DFT results

HSE06 run on Ag2PdO2 (space group Immm) finished: computed smallest valence-to-conduction band separation at the same k-point = 2.22 eV
HSE06 with spin-orbit coupling run on SrCu2O2 (space group I41/amd), at the r2SCAN geometry finished: computed smallest valence-to-conduction band separation at the same k-point = 3.14 eV [lab value: band gap = 3.3 eV (298 K)]